Simulation summary

r2SCAN+rVV10 run on chlorine-modified amorphous InGaZnO₄ (bare starting surface, 6.0 substitutions/nm², each replacing one O with 2 Cl), 1.16 nm² cell (remark: a rebuilt layer, which a real surface needn't reach; from a provisional projection; one patch of a glass that a learned potential made) finished: mean Cl-Ga ICOHP (added Cl bonded to 1 Ga) = -7.35 eV, mean Cl-Ga bond order ICOBI (added Cl bonded to 1 Ga) = 0.95